{"compound": "AlHf₂B₆", "system": "slab model of the (101̄0) surface, about 9 Å thick ({11-20} on the underlying hexagonal axes)", "method": "HSEsol+SOC", "density of states within about 0.2 eV of the Fermi energy [states/eV per atom]": 0.295}
{"compound": "(101̄0)-oriented Co₃Y₂Ge surface", "space_group": "P6₃/mmc, no. 194", "system": "4.5 Å film", "method": "DFT-PBEsol", "density of states within about 0.2 eV of the Fermi energy [states/eV per atom]": 1.333, "highest spin moment of any atom [μ_B]": 1.154}
{"compound": "VHfCr₂N₄", "space_group": "R3m, no. 160", "method": "SOGGA", "density of states within about 0.2 eV of the Fermi energy [states/eV per atom]": 0.572, "spin polarization P close to the Fermi level [%]": 32.32, "highest spin moment of any atom [μ_B]": 2.558}
{"compound": "SrNiSi2", "system": "(11-20) film, about 10 Å thick (on the ordered crystal's own axes), with Pt for the outermost Ni", "method": "DFT-r2SCAN", "remark": "doubtful", "density of states within about 0.2 eV of the Fermi energy [states/eV per atom]": 0.389}
{"compound": "Ga₆NiCo₅", "system": "slab model of the (010) surface, about 12 Å thick ({110} on the underlying cubic axes)", "method": "DFT-r2SCAN", "remark": "doubtful", "density of states within about 0.2 eV of the Fermi energy [states/eV per atom]": 0.397, "spin polarization P close to the Fermi level [%]": -5.17, "highest spin moment of any atom [μ_B]": 1.315}
{"compound": "(1 1 1)-oriented Tl₃Sr surface", "space_group": "Pm3̄m, no. 221", "system": "16.9 Å film", "method": "DFT-r2SCAN", "remark": "doubtful: the cells may differ in a second way, such as a distortion that only some of them made, so their differences needn't come from the stated change", "density of states within about 0.2 eV of the Fermi energy [states/eV per atom]": 0.616}
{"compound": "NiLaGe₂", "space_group": "Cmcm, no. 63", "method": "DFT (LDA)", "density of states within about 0.2 eV of the Fermi energy [states/eV per atom]": 0.474}
{"compound": "(0 0 1)-oriented Nb₂Zr₂C₃ surface", "space_group": "C2/m, no. 12", "system": "16.0 Å film", "method": "DFT-PBEsol", "density of states within about 0.2 eV of the Fermi energy [states/eV per atom]": 0.528}
{"compound": "(1 1 0)-oriented Al₂Co₃Mo surface", "space_group": "P4/mmm, no. 123", "system": "7.7 Å film", "method": "DFT-HSE06", "density of states within about 0.2 eV of the Fermi energy [states/eV per atom]": 0.379}
{"compound": "(0 1 0)-oriented AlIn₂NiIr₂Ti₃ surface", "space_group": "Amm2, no. 38", "system": "12.6 Å film", "method": "DFT-PBEsol", "density of states within about 0.2 eV of the Fermi energy [states/eV per atom]": 0.792}
{"compound": "(0 0 1)-oriented TaTi surface", "space_group": "P4/nmm, no. 129", "system": "6.4 Å film", "method": "DFT-PBEsol", "density of states within about 0.2 eV of the Fermi energy [states/eV per atom]": 1.140}
{"compound": "Mg2Sc2Ir4B", "space_group": "I4/mmm", "system": "(101) surface, 14.0 Å film", "method": "HSE12s", "density of states within about 0.2 eV of the Fermi energy [states/eV per atom]": 0.193}
{"compound": "NiY₂Ge", "system": "slab model of the (010) surface, about 8 Å thick (on the ordered crystal's own axes)", "method": "DFT-r2SCAN", "density of states within about 0.2 eV of the Fermi energy [states/eV per atom]": 0.443}
{"compound": "(1 0 0)-oriented Cu₃Ca₂O₅ surface", "space_group": "Cmmm, no. 65", "system": "7.7 Å film", "method": "v2-sregTM", "density of states within about 0.2 eV of the Fermi energy [states/eV per atom]": 0.593}
{"compound": "(1 0 0)-oriented Zn₈PdCa₃ surface", "space_group": "C2/m, no. 12", "system": "4.4 Å film", "method": "DFT-PBEsol", "density of states within about 0.2 eV of the Fermi energy [states/eV per atom]": 0.601}
{"compound": "(1 0 0)-oriented FeNi₃ surface", "space_group": "P4/nmm, no. 129", "system": "6.1 Å film", "method": "SOGGA", "density of states within about 0.2 eV of the Fermi energy [states/eV per atom]": 1.431, "spin polarization P close to the Fermi level [%]": -75.66, "highest spin moment of any atom [μ_B]": 2.891}